DFT results

| Crystal | Space group | Case | Theory | Calculated electronic band gap [eV] |
|---|---|---|---|---|
| Ag1 Sc1 Sn1 | P-6m2, no. 187 | - | DFT-HSE06 | 0.00 |
| Mg3 O4 Zn1 | P-6m2, no. 187 | at 6 GPa | Hartree-Fock | 13.01 |